First-principles data

Crystal & Space group & Case & Method & Remark & Result \\
\hline
amorphous InGaZnO_x (In/Ga/Zn molar ratio 1/1/2) & - & O atom (bonded to 2 Ga and 1 Zn at 1.82 to 1.98 Å), pristine structure from quench run 8 & LAK on r²SCAN geometries & such values missed their lab check; a learned potential made the glass & ¹⁷O NMR quadrupolar coupling parameter C_Q 5.43 MHz \\
wurtzite cadmium monosulfide & P6$_{3}$mc & vanadium-on-Cd substitution & r²SCAN+rVV10 with HSE06 band edges & less sure for a partly filled d or f shell; a charge may not be stable; this method missed its lab check & ε(+1/+2) − E$_{v}$ 0.15 eV; E$_{c}$ − ε(+1/+2) 2.08 eV \\
zinc-blende Si$_{0.5}$Ge$_{0.5}$ & - & point defect W$_\text{i}$, an ordered alloy, charge +1, spin 1/2, about C3v symmetry, nucleus: Si with 4 Ge at 2.39 to 2.40 Å, 4.62 Å from the atom with the most spin, mean of 3 alike & r²SCAN on HSE06 geometries & sensitive to the k-mesh & local spin population from Voronoi analysis 0.003 electrons \\
activated complex in the gas-phase protolytic reaction between MoI$_{4}$ and HCl that yields MoClI$_{3}$ and HI & - & reaction path with spin multiplicity 3 & ωB97X-D3(BJ) & - & breaking Mo–I bond length 2.77 Å; Mayer bond order of the scissile molybdenum–iodine bond 0.76; breaking H–Cl bond length 1.46 Å; Mayer bond order of the scissile hydrogen–chlorine bond 0.57; length of the developing molybdenum–chlorine bond 2.42 Å; forming-bond Mo-Cl Mayer BO 0.67 \\
reaction 7 Al(CH3CH(CH2)CH3)3(g) + 2 Ni(acac)2(g) → Ni2Al3(s) + 4 Al(CH3CH(CH2)CH3)2(acac)(g) + 13 CH3C(CH2)CH3(g) + 13/2 H2(g) & - & acac: acetylacetonate & rev-vdW-DF2 & this method missed its lab check, putting depositions too far uphill & ΔE$_{rxn}$ (electronic) -3.06 eV; Δ$_{r}$G at 200 °C, p$_{i}$ = 1 bar for every gas -14.75 eV; Δ$_{r}$G at 300 °C, p$_{i}$ = 1 bar for every gas -16.81 eV; Δ$_{r}$G at 400 °C, p$_{i}$ = 1 bar for every gas -18.87 eV \\
Aurivillius-phase strontium bismuth tantalum oxide & Cmc2$_{1}$ & point defect P$_\text{O}$, at the 8b Wyckoff position with 1 Ta nearest neighbours, average distance 1.89 Å & r2SCAN & - & QTAIM charge of the P atom with the defect in the +7 charge state 3.89 e; QTAIM charge of the P atom with the defect in the -1 charge state -1.16 e \\
Re-substituted 2H-MoTe$_{2}$ (P63/mmc, 3.12% of Mo replaced, N_Re = 4.1×10²⁰ cm⁻³) & - & layered bulk, q = 0 dopants in a periodic supercell, cell fixed at the host r2SCAN+rVV10 lattice, dopant site mm2, spin-orbit coupling not included & TASK on r²SCAN+rVV10 geometries & not checked against measurements & calculated E$_{g}$ (undoped host) 1.085 eV \\
aqueous cleavage of the Si-B bond of SiH2(OH)-BH3⁻ (a cluster model of boron-doped silicon) by HF with H3O⁺ & - & explicit solvation by 3 extra waters, 1 molar etchant in preassociated form, direct channel, not via an adduct & ωB97M-V/C-PCM//B3LYP-D4 & this method missed its lab check & ΔG of the reactant complex vs. separated reactants (25 °C) -10.2 kJ mol⁻¹; free energy ΔG at 25 °C of the first activated complex, for transfer of H, taking the separated reactants as zero 51.2 kJ mol⁻¹; relative Gibbs energy of the intermediate (bond unbroken, 25 °C, separated reactants = 0) -25.8 kJ mol⁻¹; Gibbs energy of the second transition state relative to the separated reactants (Si-F forms, Si-B breaks and 2 H transfers, 25 °C) -23.1 kJ/mol; Gibbs free energy change from the separated reactants to the product complex at 25 °C -111.7 kJ mol⁻¹ \\
rutile GeO2 (P42/mnm) with Ce on 2.08% of the Ge sites (7.5×10²⁰ cm⁻³) & - & periodic array of neutral dopants, at the undoped r2SCAN lattice, site symmetry mmm, no spin-orbit coupling & LAK on r²SCAN geometries & not checked against measurements; another form is close in energy, and other methods may prefer it & mean energy of the lowest Ce f level in the conduction band (above the valence band edge) 3.06 eV; bottom of the lowest Ce f level in the conduction band (above the valence band edge) 3.00 eV; top of the lowest Ce f level in the conduction band (above the valence band edge) 3.13 eV; filling of the lowest Ce f level in the conduction band 0.0 %; share on Ce of the lowest Ce f level in the conduction band 97 % \\
amorphous gallium-zinc oxide (1:1 Ga:Zn) & - & Ga atom (bonded to 4 O; 3.86 Å from the defect) at an O vacancy (charge +2; the missing O was bonded to 1 Ga and 2 Zn; nearest metals Zn at 1.9 Å, Ga at 2.4 Å, Zn at 2.4 Å, Ga at 2.7 Å and Zn at 2.8 Å) & r2SCAN & not checked against measurements; a learned potential made the glass; without the cell's charged background, about 0.2 eV higher per unit of positive charge; with the core hole its sign may differ & initial-state contribution to the Ga 1s binding energy shift from the average over Ga atoms in the defect-free film 0.20 eV; initial-state Ga 1s core-level binding energy shift relative to the same atom in the defect-free structure 0.34 eV \\
elementary step MoCl$_{5}$(ads) + Si(ads) → MoCl$_{4}$(ads) + SiCl(ads) on tetragonal MoSi$_{2}$(110) (Mo/Si termination) & - & - & optB88-vdW//rev-vdW-DF2 & this method puts whole depositions too far uphill & ΔE of reaction with adsorbates at infinite separation -0.09 eV \\
aqueous-phase scission of the germanium–oxygen bond in GeH(SiH$_{3}$)$_{2}$-OH (a molecular model for SiGe) by H$_{3}$PO$_{4}$ & - & with 3 extra explicit water molecules and 1 M etchant, via an associative route & ωB97M-V/C-PCM//B3LYP-D4 & this method missed its lab check & largest free energy barrier at 25 °C measured from the reactants or any preceding minimum 45.3 kJ mol⁻¹; log10 of the Eyring rate constant per bond (s⁻¹) at 25 °C and 1 M etchant 4.9 \\
the aqueous oxidation of the Si-H bond of Si-H at a corner of a ten-atom cage cut from silicon and capped with H, as on a (111) face (a cluster model of silicon) by H2O2 with HF & - & 3 further explicit waters, etchant at 1 mol/L, its parts already together, one-step oxidation & r²SCAN-D4/SMD//B3LYP-D4 & this method missed its lab check; the change with temperature is unreliable & lg(k/s⁻¹) per bond from Eyring theory at 80 °C and c(preassociated etchant) = 1 mol/L -3.9 \\
amorphous InGaZnO_x (In/Ga/Zn molar ratio 2/3/1) & - & In atom (bonded to 5 O; to 4 O without the defect; 2.74 Å from the defect) at an O vacancy (charge +2; the missing O was bonded to 3 In; nearest metals In at 2.2 Å, In at 2.4 Å, In at 2.7 Å, Ga at 2.8 Å and Zn at 3.3 Å) & LAK on r²SCAN geometries & such values missed their lab check, which had only other elements; a learned potential made the glass & ¹¹⁵In NMR quadrupolar coupling parameter C_Q -259 MHz \\
N on O's site in amorphous In-Zn oxide (In:Zn = 1:2) & - & at an O site originally bonded to Zn at 2.00 Å, In at 2.08 Å, Zn at 2.09 Å, In at 2.09 Å & HSE06 & a learned potential made the glass; not checked against measurements, and a related check on crystals missed; one site in one model; may include the glass's own relaxation; a lower form of another sort isn't counted & ε(-1/+1) − E$_{v}$ 1.96 eV \\
baddeleyite-type hafnium(IV) oxide & - & H$_\text{i}$–Si$_\text{Hf}$ pair, M$_{tot}$ = 0 μ_B at q = +1, M$_{tot}$ = 1 μ_B at q = 0 & r²SCAN + one-dimensional multiphonon theory with HSE06 coupling & one charge is never the lowest (negative U); one vibration describes it poorly; the host also self-traps holes; such values missed their lab check badly, and real capture can be far faster & σ$_{p}$(T = 300 K) for direct multiphonon capture of a hole at a defect of charge 0 1.3e-18 cm² \\